IrF6 on Si/Ir(111) at an Si precoverage of 7.8 atoms/nm², lateral cell area: 1.03 nm²; rev-vdW-DF2 (remark: this method missed its lab check on clean surfaces; the surface itself rearranges; an adsorbed state may be short-lived; it may split as it lands); energy of adsorption (negative = exothermic): -4.50 eV
vacancy-compensated Mg-doped Pca2₁ ZrO2, Mg on 3.12% of cation sites and vacancies on 1.56% of O sites, (111) film with ε_xx = ε_yy = -2% in the film plane, one quasirandom Zr31MgO63 supercell, monodomain, index 1 for the long axis, index 3 for the polarization direction relative to fluorite; PBEsol (remark: not checked against measurements); elastic stiffness constant C44: 78 GPa; elastic stiffness constant C55: 83 GPa; elastic stiffness constant C66: 116 GPa
amorphous SiO2 with 4.1 OH per nm², bis(cyclopentadienyl)cobalt adsorbed on a full inhibitor layer of acetic acid (bound by AcOH + OH* → C2H3O2* + H2O; 3.4 per nm²), less one molecule per cell,, 1.45 nm² cell, gas at 10 Pa; transition-state theory on rev-vdW-DF2//r2SCAN+rVV10 (remark: not checked against measurements; one patch of a glass that a learned potential made; the slab has a lower form; with estimated vibrations); log10 θ_eq of the intact molecule at 250 °C, neglecting reactions: -7.5
CH3NH* dissociation to CH2NH* and H* on NiSi(010) with mixed Ni/Si termination (indexed with b < a < c); harmonic transition-state theory on rev-vdW-DF2 (remark: this method missed its lab check on barriers; the barrier may be too low, as DFT didn't follow the whole path); log10(k_f/s⁻¹) at 200 °C: 5.8; log10(k_f/s⁻¹) at 300 °C: 7.0; log10(k_f/s⁻¹) at 400 °C: 7.9; log10 of the backward rate constant in site⁻¹ s⁻¹ at 300 °C and unit coverages: 4.0
clean (110) surface of GaP, reaction Mg(C5H5)2(g) → MgC5H5* + C5H5* (dissociative adsorption; MgC5H5 goes to the P atom and C5H5 to the Ga atom) at two bonded surface atoms (bare Ga and bare P), lateral cell area of 1.25 nm²; r2SCAN+rVV10 (remark: the saddle covers only part of the step); TS distance between the Mg and P atoms that become bonded: 2.79 Å; TS distance between the C and Ga atoms that become bonded: 2.78 Å; TS bond length r(Mg–C), shortest of 5 bonds broken in the reaction: 2.29 Å; TS bond length r(Mg–C), longest of 5 bonds broken in the reaction: 3.51 Å; lower bound on the imaginary vibrational wavenumber of the transition state: 47 cm^-1
gas-phase reaction Ir(iPr-amd)3 + H2O → Ir(OH)(iPr-amd)2 + HiPr-amd, iPr-amd: N,N'-diisopropylacetamidinato; r2SCAN-D4//PBE0-D3(BJ) (remark: not checked against measurements; the saddle lies below the separated products; the barrier from the reactants' complex may be much higher); ΔH‡ (298 K), one step, relative to separated reactants: 74.7 kJ mol⁻¹
β-Si3N4(0001) with 6.0 × 10¹⁴ NH2/cm² and 6.0 × 10¹⁴ NH/cm², etch step (*N)2(*NH)SiH + H2O(g) → (*N)2SiH(OH)···*NH2 (H2O adding across the Si-N back bond (to *NH)), 1.50 nm² slab model; HSE06-D3(BJ)//r2SCAN+rVV10 (remark: not checked against measurements); pre-reaction adsorption energy (negative = favorable): -0.42 eV; reaction energy from separated reactants to product: 0.51 eV
rutile-structured TiO2 with Ti-site co-substitution of 1 Al and 1 Ta per 8-f.u. supercell, single-domain (101) thin film coherent with MoO2, at 0 K and constant strain, energetically preferred among sampled configurations, P1 structure, axes of the rutile parent cell; r2SCAN+rVV10 with PBEsol's Born charges and ε∞ (remark: this method missed its lab check; a very soft mode makes the permittivity uncertain normal to the film; for one orientation of the dopants; the cell is polar, so this may be a frozen ferroelectric's response; undoped rutile TiO2 comes out much too soft); average static dielectric constant: 153; through-thickness static relative permittivity: 123; static dielectric constant along a: 156; total (electronic + ionic) dielectric constant along b: 206; static permittivity parallel to the c axis: 95.1
Σ13 (31-40) twin boundary in WC-type WC; PBEsol (remark: not checked against measurements); GB energy: 3.310 J m-2
an O vacancy with added H near the interface of amorphous SiO2 on amorphous InGaZnO4, 3.3 Å into the amorphous InGaZnO4 from interface 1; r2SCAN (remark: one site in one model; includes a wider rearrangement of the stack; a lower structure may be missing; the passivant doesn't stay bonded at the defect; its depth differs with its charge; not checked against measurements); binding energy of H relative to a free H atom (positive if bound), Fermi level at the VBM of amorphous InGaZnO4: 4.21 eV; binding energy with respect to atomic H (positive = exothermic binding) at E_F = E_V + E_g/2 of amorphous InGaZnO4: 3.45 eV; binding energy of H relative to a free H atom (positive if bound), Fermi level at the CBM of amorphous InGaZnO4: 2.70 eV
amorphous In-Ga-Zn oxide (In:Ga:Zn = 5:1:3), In atom (bonded to 6 O; 3.91 Å from the defect) at an O vacancy (charge 0; the missing O was bonded to 2 In and 1 Zn; nearest metals In at 1.4 Å, In at 2.1 Å, Zn at 2.2 Å, In at 3.2 Å and Zn at 3.3 Å); r2SCAN (remark: such values missed their lab check, which had only other elements; a learned potential made the glass); ¹¹⁵In nuclear quadrupole coupling constant (C_Q): 186 MHz; electric field gradient asymmetry parameter: 0.50
initially bare α-Al2O3(0001) slab carrying 10.2 adsorbed HBr per nm², A = 1.37 nm² per surface cell; r2SCAN+rVV10 (remark: a rebuilt layer, which a real surface needn't reach); avg. Bader partial charge, added H on 1 O: 0.62 e; r(H-O), average bond length for added H atoms bonded to 1 O: 0.997 Å
the gas-phase dissociation HfCpCl2 → HfCl2 + Cp; B2GP-PLYP-D3(BJ)//ωB97X-D3(BJ) (remark: not checked against measurements; spin-contaminated); D_0: 4.80 eV
a-Hf0.5Zr0.5O2/a-SiO2 stack, O atom (bonded to 2 Si at 1.63 Å with an angle of 130°; 5.9 Å into the amorphous SiO2 from the interface) in a stack; HSE06 ΔSCF (remark: atoms' shifts narrowly missed their lab check; one small model of the interface; includes this model's interface dipole); oxygen 1s binding energy minus its average over the interior of the amorphous Hf0.5Zr0.5O2 layer: 2.00 eV
gas-phase abstraction Ru(CH3)Cp(CO)2 + H → Ru(CH2)Cp(CO)2 + H2; r2SCAN-D4//ωB97X-D3(BJ) (remark: the same calculation in ωB97M-V missed its lab check on activation energies); enthalpy of the doublet transition state relative to the separated reactants at 298 K: -3.2 kJ mol⁻¹
gas-phase ion-pair formation e⁻ + GeMe2F2 → GeMeF2⁻ + CH3⁺ + e⁻; PBE0-D3(BJ)//ωB97X-D3(BJ) (remark: not checked against measurements); 0 K thermochemical limit for the reaction: 11.02 eV